Simulation summary

HISS gives N_O in monoclinic hafnium oxide (space group No. 14) (3-fold Hf-coordinated O site, mean distance 2.08 Å, total magnetic moment 1 μB for q = +4 and 0 μB for q = +3, metastable configuration for q = +4) (remark: it has rearranged away from the named sites; one charge is never the lowest (negative U); the host also self-traps holes; such barriers missed their lab check, and real ones can be far lower) a classical hole-capture energy barrier from the crossing of the configuration-coordinate curves, initial charge +3 of 0.01 eV and a Marcus barrier for valence-band hole capture by the +3 charge state of 0.01 eV.